Q: What does HSE06 give for Ba2CdP2 (Cmc21)?
A: The calculated minimum vertical gap between the valence and conduction bands is 1.40 eV.